Computed values

Formula	Space group	Case	Method	Remark	Result
RbKMgH4	I4mm	at 10 GPa	DFT-r2SCAN	-	volume per atom 13 Å3/atom
CsTiO6I	P312	-3% biaxial strain in the (0001) plane, other dimensions held	r2SCAN+D3(BJ)	-	minimum optical phonon frequency ω_min at the Γ point (imaginary modes negative) 63.47 1/cm; mean clamped-ion dielectric constant 3.349; zero-frequency electronic refractive index (directional average) 1.830; linear birefringence (e-ray index minus o-ray index) -0.299
TiSi3C4	#25	(001) in-plane biaxial strain of +0.5%	DFT-PBEsol	-	strain energy Es 0.554 meV per atom; average of the two in-plane principal stresses (tension taken as positive) 1.611 GPa
Sn3GeO8	P-4m2	at 2.5 GPa	DFT-r2SCAN	without LO-TO splitting	ω_max(Γ) 809 1/cm
CaMg2N2O8	#147	-	DFT-r2SCAN	-	electron effective mass m* 0.57 m_0
Li2ReCl6	#148	-	HISS	-	calculated bandgap 3.7 eV
AgAl	#129	-	DFT-PBEsol	-	calculated bandgap 0.0 eV
Cu3NCl2I	#6	-	DFT (LDA)	-	formation energy -0.2 eV per atom
LaW2Si2C	#123	-	PET-OMAD-S (machine-learned potential)	-	G_VRH 91.46 GPa; Young's modulus (Voigt–Reuss–Hill average) 232.8 GPa; second-order elastic constant C11 380.3 GPa; second-order elastic constant C12 85.31 GPa; second-order elastic constant C13 93.17 GPa; second-order elastic constant C33 254.5 GPa
β-cristobalite-type germania	#122	under uniaxial strain of +2.4% in the [001] direction, other dimensions fixed	PET-MAD-S 1.6+D3(BJ) (machine-learned potential)	-	strain energy Es 1.623 meV per atom; uniaxial stress σ (positive in tension) 1.407 GPa
InSc	#123	-	PBEsol+SOC	-	volume per atom 22 Å3/atom
NaLi2S9	#44	-	DFT-PBEsol	-	volume per atom 20 Å3/atom